PBEsol predicts that the (110) face of monoclinic Sr4Mg3Zn2 in #12 (17.0 Å film) has a surface formation energy of 0.7 J/m2.

r2SCAN gives the (100) face of tetragonal dipalladium silicide (Pd2Si) in #129 (7.4 Å film) a surface formation energy of 1.4 J/m2.